LAK ΔSCF on r2SCAN geometries gives an In atom (with a share of the trapped electrons; neighbours O at 2.13, 2.15, 2.17 and 2.22 Å; nearest metal Ga at 2.74 Å; 5.53 Å from the defect) at interstitial H (charge -1; as a hydroxyl; nearest metals Ga at 2.5 Å, Ga at 2.7 Å, In at 2.7 Å, Zn at 2.7 Å and Ga at 2.8 Å) in InGaZnO4 with an amorphous structure (remark: not checked against measurements; a learned potential made the glass; it may ionize in a larger cell; metals trap two of the electrons, and in HSE06 such forms are almost never as stable as charge +1; includes a lasting rearrangement of the glass; without the cell's charged background, about 0.2 eV higher per unit of positive charge) a ΔBE(In 3d) relative to the In mean in the defect-free film of -0.55 eV.